Simulation summary

Crystal & Symmetry & Theory & Remark & Energy of mixing from Fe3Pd5 and Fe3Ni5 in the Cmmm structure [meV/atom] \\
\hline
Fe3Ni3Pd2 & Cmmm & RPA@PBEsol & doubtful: it includes the strain energy of another functional's geometry & 25.93 \\